Computed values

According to MACE-MPA-0 (machine-learned potential), an indium atom occupying a tin lattice site (4-fold site) in Sn₃AlCu₄La₂ [C222] (sublattice concentration 1/9) has a substitution energy of 0.35 eV.
According to hybrid DFT (HSE06), a rhodium atom occupying a nickel lattice site in B2 AlNi [Pm3̄m] (sublattice concentration 1/16) has a substitution energy of -1.09 eV.
At the AM05 level, As substituting for Si (site 2 of 7) in Si7C [Pm] (1 in 28) (remark: doubtful: it includes the strain energy of another functional's geometry) shows a substitution energy of 0.66 eV.
According to DFT (LDA), a germanium atom occupying a silicon lattice site in Li₂SiO₃ [Cmc2₁] (sublattice concentration 1/6) (remark: doubtful: it includes the strain energy of another functional's geometry) has a substitution energy of 3.86 eV.
According to DFT (LDA), a tin atom occupying a gold lattice site in AuCuO₂ [I4₁22] (sublattice concentration 1/8) (remark: doubtful: it includes the strain energy of another functional's geometry) has a substitution energy of -2.26 eV.
According to MS-PBEl, a lanthanum atom occupying a calcium lattice site (4-fold site) in HfCaO₃ [Cmcm] (sublattice concentration 1/8) (remark: doubtful: it includes the strain energy of another functional's geometry) has a substitution energy of 0.95 eV.
At the DFT (r2SCAN) level, Ir substituting for Rh in RhAl3 [P42/mnm] (1 in 8) shows a substitution energy of -0.02 eV.
At the hybrid DFT (HSE06) level, a molybdenum atom occupying a titanium lattice site in A15 PtTi₃ (sublattice concentration 1/24) (remark: doubtful: it includes the strain energy of another functional's geometry) shows a substitution energy of 0.02 eV.
At the hybrid DFT (HSE06) level, an arsenic atom occupying a phosphorus lattice site (3-fold site) in NiVP [P6̄2m] (sublattice concentration 1/9) (remark: doubtful: the cell isn't fully relaxed) shows a substitution energy of 1.12 eV.
At the r2SCAN+rVV10 level, an iron atom occupying a nickel lattice site in Ni₂PTe₂ [P6₃/mmc] (sublattice concentration 1/12) shows a substitution energy of 0.64 eV.
According to OFR2, a lead atom occupying an indium lattice site in InSr₅Ge₂ [Fmmm] (sublattice concentration 1/4) (remark: doubtful: it includes the strain energy of another functional's geometry) has a substitution energy of -0.80 eV.
At the hybrid DFT (HSE06) level, Pt substituting for Ag in Ba4Rh2Ag [I-42d] (1 in 4) (remark: doubtful: it includes the strain energy of another functional's geometry) shows a substitution energy of -1.22 eV.
According to DFT (r2SCAN), a chlorine atom occupying a selenium lattice site (site 1 of 8) in a sheet of Ti₂Hf₃Se₈Te₂ (sublattice concentration 1/16) has a substitution energy of -0.72 eV.
At the r2SCAN+D3(BJ)-ATM level, an aluminum atom occupying an indium lattice site (site 1 of 2) in InCsBr₃ [R3̄] (sublattice concentration 1/6) shows a substitution energy of -0.74 eV.
According to r2SCAN+SOC, a germanium atom occupying a silicon lattice site (next to 4 Mo, 3 Si and 3 Ti) in Mo₂Ti₄Si₅ [C2/c] (sublattice concentration 1/20) (remark: doubtful: it includes the strain energy of another functional's geometry) has a substitution energy of 0.50 eV.
At the DFT (r2SCAN) level, Se substituting for Te in BeCu2SiTe4 [I-42m] (1 in 16) shows a substitution energy of -0.41 eV.